DFT results

PET-MAD-S 1.6 (machine-learned potential) predicts that SnGeSi4 (space group Imm2, no. 44) has a volume of 22.8 Å^3/atom. PBE predicts that PZT 50/50 (space group Pmm2, no. 25) has a volume of 14.3 Å^3/atom. PBEsol gives geikielite (magnesium titanate) (space group R-3, no. 148) (-2% axial strain in the [11-20] direction) an average lateral strain of 0.629 %. r2SCAN predicts that Al2NCl (space group P3m1) (at 4 GPa) has a calculated VBM–CBM gap of 0.00 eV.